Hf2ZrTiO8 (space group I-4)
functional: SCAN
formation energy from the elements: -3.7 eV/atom

Pt<sub>3</sub>Se<sub>4</sub>Te<sub>2</sub> (space group P3m1)
functional: SevenNet-l3i5 (machine-learned potential)
remark: doubtful: it includes the strain energy of another functional's geometry
formation energy from the elements: -0.4 eV/atom